Formula	Space group	Case	Functional	Remark	Maximum zone-center phonon frequency (no LO-TO splitting) [1/cm]
antifluorite Li2Te	-	-	PBEsol+D3(BJ)	without LO-TO splitting	335
Ag2 Ge1 Hg1 S4	I-42m, No. 121	(001) biaxial strain, ε = -1%	r2SCAN	without LO-TO splitting	376
purple plague (AuAl2)	Fm-3m	-	r2SCAN	without LO-TO splitting	263
As1 Br1 Se1	P2_1/m, No. 11	-	rVV10	without LO-TO splitting	237
Sn2PAs	R3m	-	PBEsol	without LO-TO splitting	364
half-Heusler MgPtSb	-	(110) biaxial strain, ε = +0.5%	r2SCAN	without LO-TO splitting	239
Cs1 Lu1 Te2	R-3m, No. 166	-	PBEsol	without LO-TO splitting	142
Al1 Ga1 N4 Sc2	C2/m, No. 12	-	PBEsol	without LO-TO splitting	661